DFT results

Cu3W2MoTi3Hf3 (space group Imm2)
functional: r2SCAN
ΔH_f: -0.01 eV/atom